Calculated properties

1. Mg₁₂Ba₂Ge₇ (space group P6̄): HSE06 magnetic moment 0.00 μB/atom
2. Sn₂Ra (space group P3̄m1): r²SCAN magnetic moment 0.00 μB/atom
3. YbNiC2 (space group Amm2): PBEsol (remark: the magnetic order is undecided) magnetic moment 0.03 μB/atom
4. HfRb₂O₃ (space group Pnma): r2SCAN0 magnetic moment 0.00 μB/atom